{"formula": "orthorhombic Al2BInPSb3", "sg": "Amm2", "xc": "GGA-PBEsol", "mass density [g/cc]": 4.808, "mean nearest-neighbour (NN) spacing [Å]": 2.348, "lattice parameter a [Å]": 8.344, "lattice parameter b [Å]": 8.161, "lattice constant c [Å]": 11.68, "average Sb nearest-neighbor distance [Å]": 2.393}
{"formula": "orthorhombic ordered AlSb0.5As0.5", "sg": "Pmn21", "xc": "GGA-PBEsol", "mass density [g/cc]": 4.011, "mean nearest-neighbour (NN) spacing [Å]": 2.510, "lattice parameter a [Å]": 4.189, "lattice parameter b [Å]": 8.399, "lattice constant c [Å]": 5.899, "mean Sb–neighbor distance (4 nearest neighbors) [Å]": 2.649}
{"formula": "cubic ordered Al0.25In0.75", "sg": "Pm-3m", "xc": "GGA-PBEsol", "mass density [g/cc]": 6.540, "mean nearest-neighbour (NN) spacing [Å]": 3.219, "lattice parameter a [Å]": 4.552, "mean Al–neighbor distance (12 nearest neighbors) [Å]": 3.219, "mean In–neighbor distance (12 nearest neighbors) [Å]": 3.219}
{"formula": "triclinic Ga2InO6Sc", "sg": "P1", "xc": "GGA-PBEsol", "mass density [g/cc]": 5.480, "mean nearest-neighbour (NN) spacing [Å]": 1.929, "lattice parameter a [Å]": 6.388, "lattice parameter b [Å]": 6.559, "lattice constant c [Å]": 6.860, "mean In–neighbor distance (4 nearest neighbors) [Å]": 2.076}
{"formula": "cubic ordered AlAs0.75P0.25", "sg": "P-43m", "xc": "GGA-PBEsol", "mass density [g/cc]": 3.393, "mean nearest-neighbour (NN) spacing [Å]": 2.414, "lattice parameter a [Å]": 5.625, "mean P–neighbor distance (4 nearest neighbors) [Å]": 2.392, "mean As–neighbor distance (4 nearest neighbors) [Å]": 2.451}
{"formula": "rhombohedral ordered PbSe0.125S0.375Te0.5", "sg": "R-3m", "xc": "GGA-PBEsol", "mass density [g/cc]": 8.196, "mean nearest-neighbour (NN) spacing [Å]": 3.043, "lattice parameter a [Å]": 8.763, "lattice constant c [Å]": 21.41, "mean Se–neighbor distance (6 nearest neighbors) [Å]": 3.033, "mean S–neighbor distance (6 nearest neighbors) [Å]": 2.989}
{"formula": "hexagonal As4Be3La2", "sg": "P-6m2", "xc": "GGA-PBE", "mass density [g/cc]": 4.560, "mean nearest-neighbour (NN) spacing [Å]": 2.391, "lattice parameter a [Å]": 7.696, "lattice constant c [Å]": 4.292, "mean As–neighbor distance (2 nearest neighbors) [Å]": 2.235}
{"formula": "ScAlN2", "sg": "Cm", "xc": "GGA-PBEsol", "mass density [g/cc]": 4.201, "mean nearest-neighbour (NN) spacing [Å]": 2.060, "lattice parameter a [Å]": 13.17, "lattice parameter b [Å]": 3.044, "lattice constant c [Å]": 6.078, "conventional unit cell angle β [deg]": 103.3}